Computed values

Calculations on the reaction MoCp2Cl2(g) + 5/7 (CH3)3CNH2(g) → Mo(s) + 16/7 CpH(g) + 5/7 CH3CN(g) + 2 HCl(g) with ωB97M(2) with measured sublimation enthalpies (remark: the same calculation in ωB97M-V missed its lab check) yield a heat of reaction at 298 K (ΔH) of 3.15 eV.
With ωB97X-D3(BJ), we obtain for gaseous Hf(OMe)4(PMe3) (name: tetramethoxo(trimethylphosphine)hafnium) a Hirshfeld charge of the hafnium atom of 0.73 e, an algebraically smallest sum of Hirshfeld atomic charges over one CH₃O ligand of -0.26 e, a highest sum of Hirshfeld atomic charges within one methoxide ligand of -0.24 e and a q_Hirshfeld(PMe3) of 0.26 e.
Calculations on an O atom (neighbours Ga at 1.83 Å (which has 3 O), Zn at 1.99 Å (4 O), Zn at 2.20 Å (5 O), Zn at 2.21 Å (5 O); 2.95 Å from the defect) at an O vacancy with one H 3.4 Å away (charge 0; as H on metal; the missing O was bonded to 1 Ga and 3 Zn; the metals nearest to the vacant site are Ga at 1.6 Å, Zn at 1.9 Å, Zn at 2.4 Å, Zn at 2.5 Å and Zn at 3.3 Å) in gallium zinc oxide (amorphous, 1 Ga per 5 Zn) with LAK on r2SCAN geometries (remark: not checked against measurements; a learned potential made the glass; the structure isn't a minimum in HSE06; this form is never the stable one in HSE06) yield a ¹⁷O isotropic hfcc of -41.9 MHz, a ¹⁷O hyperfine tensor eigenvalue closest to zero of -29.0 MHz, a ¹⁷O hyperfine principal value (intermediate in magnitude) of -29.3 MHz and a principal ¹⁷O hyperfine coupling constant of largest magnitude of -67.5 MHz.
With DFT-r2SCAN, we obtain for an In atom (bonded to 6 O at 2.11 to 2.41 Å) in indium gallium oxide (amorphous, 3 In per 1 Ga) (undefected host, quenched structure no. 8) (remark: such values missed their lab check, which had only other elements; a learned potential made the glass) a QCC C_Q for In-115 of -139 MHz and a ηQ of 0.85.
Calculations on the dissociative attachment Sn(OH)(CH3C(NCH3)2) + e⁻ → Sn(OH) + CH3C(NCH3)2⁻ in the gas phase (Me-amd: N,N'-dimethylacetamidinato) with CCSD(T)//ωB97X-D3(BJ) (remark: not checked against measurements) yield a thermochemical threshold at 0 K of 1.84 eV.
Calculations on an O atom (bonded to 3 In and 1 Zn; to 2 In and 1 Zn without the defect; 3.65 Å from the defect) at an O vacancy (charge +2; the missing O was bonded to 3 In; nearest metals In at 2.2 Å, In at 2.4 Å, In at 2.7 Å, Zn at 2.9 Å and In at 3.4 Å) in indium zinc oxide (amorphous, 5 In per 1 Zn) with LAK on r2SCAN geometries (remark: such values missed their lab check; a learned potential made the glass) yield a ¹⁷O QCC (C_Q) of 3.36 MHz.
Calculations on interstitial Ar at the 90° Shockley partial in Si (Fd-3m) (Burgers vector 1/6⟨112⟩, line along ⟨110⟩, glide plane (111), core structure: glide set, with the single-period reconstruction, one defect per 15.4 Å of line) with DFT-r2SCAN (remark: this method missed its lab check; the clean core has a lower form, which was corrected for) yield a segregation energy to the dislocation with EF at VBM + 0.08 eV, sign chosen so that positive means attraction of 2.91 eV and a segregation energy to the dislocation with EF at VBM + 0.59 eV, sign chosen so that positive means attraction of 3.04 eV.
Calculations on Gd on Si's site in GeSi3 (P-4m2) (an ordered alloy, on the 2g site with 2 Si + 2 Ge neighbours at a mean 2.38 Å, with chemical potentials relative to the elements of 0 eV for Gd and 0 eV for Si) with r2SCAN with HSE06 band edges (remark: not converged with the cell's size; the defect may not keep this charge in a larger cell; the guest's 4f shell is frozen; not checked against measurements) yield an energy of formation for net charge +2 with the electron chemical potential at the VBM of 2.35 eV.
With RPBE//rev-vdW-DF2, we obtain for SiBrCl2_ad → SiBrCl_ad + Cl_ad on the (010) facet of ScSi terminated by both Sc and Si (axis lengths c < a < b) (remark: not checked against measurements) a reaction energy relative to isolated adsorbed species, without coadsorbate interactions of -1.16 eV.
Calculations on a Bi atom occupying an Al lattice site in corundum (aluminum(III) oxide) (charge -1, spin 1/2, about C3 symmetry, nucleus: Al with 6 O at 1.88 to 1.99 Å, 3.2 Å from the atom with the most spin) with r2SCAN on HSE06 geometries yield a ²⁷Al quadrupolar coupling constant of 2.11 MHz and a spin-up minus spin-down electron count in the atom's Voronoi cell of 0.030 electrons.
Calculations on a surface Co atom (bonded to 9 Co, and to C of the adsorbate; level with the adsorbate-free surface's top heavy atom; one of 8 alike) beside the adsorbed product of the step AlMe* → Al* + Me* (earlier: AlMe3 monomer dissociates at its bond to Me, then the fragment gives Me to the face) on clean Co(0001) (adsorbed at a surface density of 1.19 × 10¹⁴ per cm²) with RPBE ΔSCF on r2SCAN+rVV10 geometries (remark: its lab check passed, but had no case like this; its calibration, in a metal, may not carry over; the product may have lower forms; about the mean of a spin-split line) yield a binding energy of the Co 2p3/2 photoemission line (zero at the Fermi level, calibrated using one measured line) of 778.15 eV.
Calculations on a Nb atom occupying a Li lattice site in ferroelectric lithium metatantalate with DFT-HSE06 yield a shortest Nb–O separation, defect charge -2 of 2.20 Å and a displacement of Nb from the lattice site in charge state -2 of 0.41 Å.
With transition-state theory with Eckart tunneling on ωB97M-V//ωB97X-D3(BJ), we obtain for the gas-phase conversion of Hf(OH)I3 to Hf(OH)2I2 via protonolysis by H2O with release of HI (remark: this method missed its lab check on rates) a decadic logarithm of the fraction of reactive collisions in the infinite-pressure limit at 100 °C of -6.7, a decadic logarithm of the fraction of reactive collisions in the infinite-pressure limit at 200 °C of -6.1, a decadic logarithm of the fraction of reactive collisions in the infinite-pressure limit at 300 °C of -5.7 and a decadic logarithm of the fraction of reactive collisions in the infinite-pressure limit at 400 °C of -5.3.
Calculations on atomic F on the Si-terminated C49-TiSi2(021) surface (axes a < c < b, the most weakly bound atom of an adsorbed layer of 4.9 F atoms/nm² (4 per cell), with the others left on the surface, most stable site) with rev-vdW-DF2 (remark: the real surface would probably be partly covered by its own adatoms) yield a F height above the topmost atoms of the clean surface of 1.72 Å, a d_min(F–Si) of 1.64 Å, a distance from F to its nearest F neighbor in the adlayer of 4.16 Å and an AIM atomic charge q_F of -0.86 e.
With RPBE//r2SCAN+rVV10, we obtain for the reaction In(CH3)2* → InCH3* + CH3(g) (desorption of a radical) at a surface P atom on otherwise uncovered (110) surface of GaP (1.25 nm² simulation cell) (remark: not checked against measurements) an E_des of 1.61 eV.
Calculations on an ordered monolayer of the carboxylic acid C7HF5O2 (R-COOH → RCOO* + H*, R = pentafluorophenyl, H* on a surface anion) on bare monoclinic HfO2(001) substrate with rev-vdW-DF2 (remark: this kind of calculation missed its lab check; at one density or more, includes a rearrangement of the surface; at one density or more, the reference surface relaxed to a lower form) yield a packing density with the lowest energy per molecule among 1.9, 2.53 and 3.79 of 2.53 molecules/nm².
Calculations on the F-43m phase of GaP with Ge-for-P substitution at 6.25% of the P positions (doping level 1.5×10²¹ cm⁻³) (neutral dopants in a periodic supercell, undoped r2SCAN lattice parameters, without SOC) with HSE06 on r2SCAN geometries (remark: not checked against measurements) yield an EV − EF of 0.278 eV and a conduction band minimum relative to the Fermi level of 2.273 eV.
With HSE06 ΔSCF on r2SCAN geometries, we obtain for a complex of a Be atom occupying a B lattice site and H at an interstitial site in c-boron nitride (charge 0, atom: N with 3 B at 1.53 to 1.54 Å and 1 Be at 1.56 Å, 1.6 Å from the defect) (remark: such values missed their lab check) a N 1s core-level shift relative to the perfect crystal of -0.72 eV.
With HSE06 on r2SCAN geometries, we obtain for an O atom (of a hydroxyl; neighbours Zn at 2.01 Å (which has 4 O), Zn at 2.05 Å (4 O), In at 2.42 Å (5 O); H at 0.997 Å; 1.0 Å from the defect) at an O vacancy holding two H (charge +2; as one H on metal and a hydroxyl; the missing O was bonded to 2 In and 2 Zn; nearest metals In at 2.1 Å, In at 2.2 Å, Zn at 2.6 Å, Zn at 3.1 Å and Zn at 3.2 Å) in a-InGaZnO (In:Ga:Zn = 2:1:3) (remark: such values missed their lab check; a learned potential made the glass) a ¹⁷O QCC (C_Q) of -4.27 MHz and a ηQ of 0.28.
With DFT-r2SCAN, we obtain for fcc Ir Σ3(112)[1-10] symmetrical tilt grain boundary with Ge solute (lowest-energy interstitial site, one solute atom per 0.72 nm²) (remark: this method missed its lab check) a segregation energy ΔE_seg from a bulk Ir substitutional site (negative if bound) of 1.35 eV.
Calculations on an O atom (bonded to 1 In and 2 Ga at 1.83 to 2.13 Å) in a-InGaZnO (In:Ga:Zn = 1:2:1) (undefected host, quenched structure no. 8) with DFT-r2SCAN (remark: such values missed their lab check; a learned potential made the glass) yield a ¹⁷O QCC (C_Q) of 5.82 MHz and a ηQ of 0.51.
Calculations on TiF3 on Si/Ti-terminated Ti5Si3(0001) with rev-vdW-DF2 (remark: this method missed its lab check on binding energies; the program warned about an electronic state) yield an adsorption free energy in the harmonic approximation at 200 °C and 10 Pa of -2.16 eV, an adsorption free energy in the harmonic approximation at 300 °C and 10 Pa of -1.88 eV and an adsorption free energy in the harmonic approximation at 400 °C and 10 Pa of -1.60 eV.
Calculations on a rearranged hydroxyl-terminated (OH) hexagonal La2O3(0001) slab after HCl adsorption at 3.3 molecules nm⁻² (in-plane supercell area: 1.20 nm2) with r2SCAN+rVV10 (remark: a rebuilt layer, which a real surface needn't reach; from a provisional projection) yield an average ICOHP of the intact La–O back bonds before surface modification (lifted surface La bonded to 2 added Cl) of -3.49 eV and an avg. intact La-O back-bond ICOHP (after modification, lifted surface La bonded to 2 added Cl) of -3.24 eV.
With PW6B95-D3(BJ)//ωB97X-D3(BJ), we obtain for the gas-phase ligand exchange Ti(CH3)2Cp2 + SiH2Cl2 → Ti(CH3)Cp2Cl + SiH2ClCH3 (remark: not checked against measurements) a molar reaction enthalpy ΔrH at T = 298 K of -102.5 kJ mol⁻¹.
With DFT-PBEsol, we obtain for Bi diffusion along the coincidence interface of Cu(111) with Ru(0001) (matched at 13:12 surface cells, rotated by 16.1°, Ru strained by -2.7% and -2.7%) (remark: the same calculation in r2SCAN missed its lab check; an idealized interface) an Em of the Bi–vacancy complex on Cu sites, ∥ [-101] of 1.26 eV and an Em of the Bi–vacancy complex on Cu sites, ∥ [1-21] of 1.26 eV.
Calculations on the band of the symmetric C-H stretch of CH3 bonded to O (one mode per cell) at the reacting site before the step OMe* + H* → MeOH (earlier: MeOH dissociates at a bond to H) on clean Rh(111) (slab model with a cell area of 1.0 nm²) with r2SCAN+rVV10 (remark: not checked against measurements) yield an out-of-plane IR intensity per cell of 22 km/mol.
Calculations on V_O near the HfO2/Ge(001) interface (2.4 Å into the amorphous HfO2 from interface 1, the upper (001) face of Ge against HfO2, total charge +1, reaction: H in the O vacancy → the vacancy + H on a nearby anion) with DFT-r2SCAN (remark: one path at one site in one model; more than one step, with one saddle converged; not checked against measurements) yield an ETS − EIS of 2.12 eV and a reverse barrier of 2.65 eV.
Calculations on an O atom (bonded to 3 Al at 1.73 to 1.89 Å; 1.8 Å from the defect's centre; 3.1 Å into the amorphous Al2O3 from the interface) at an O vacancy (charge +2; 1.9 Å into the amorphous Al2O3 from the interface) in a stack of amorphous HfO2 on amorphous Al2O3 with HSE06 ΔSCF (remark: atoms' shifts narrowly missed their lab check; one small model of the interface; includes a wider rearrangement of the stack) yield a ΔBE(O 1s) vs. the interior mean of defect-free amorphous Al2O3 of 0.68 eV.
Calculations on Nb substituted at the Ta position in non-crystalline Ta40W35Si25 (averaged over sites) with PBEsol on r2SCAN geometries (remark: not checked against measurements; a learned potential made the glass; only 2 sites gave a value) yield an E_sub with μ_Nb and μ_Ta set to the bulk elements of -0.05 eV.
Calculations on a complex of a F atom occupying an O lattice site and an O-site vacancy in zircon-type hafnium(IV) silicate (charge 0, spin 1/2, about Cs symmetry, nucleus: Hf with 1 F at 2.06 Å and 7 O at 2.07 to 2.29 Å, 4.36 Å from the atom with the most spin) with r2SCAN on HSE06 geometries (remark: hardly checked against measurements for such a metal; this charge is never the stable one; the orbital term is left out, and may be large; the isotropic part lacks core polarization) yield an isotropic component of the ¹⁷⁷Hf hyperfine tensor of 17.4 MHz and a ¹⁷⁷Hf dipolar HFC A_dip (A∥ = A_iso + 2A_dip) of 1.04 MHz.
Calculations on the reactant complex (RC) for HfCl4 + CH3CH(CH3)OH → Hf(CH3CH(CH3)O)Cl3 + HCl (protolysis, gas phase) (S = 0) with PW6B95-D3(BJ)//ωB97X-D3(BJ) (remark: not checked against measurements) yield a H_rel (298 K, separated reactants as zero) of -87.7 kJ mol⁻¹.
Calculations on Mo at the (114)[1-10] Σ9 STGB of bcc W (boundary loaded with 1.17 solute atoms per nm²) with DFT-PBEsol (remark: the same calculation in r2SCAN missed its lab check) yield a segregation energy at the most stable site, relative to the most stable site in bulk W (negative = bound) of -0.16 eV.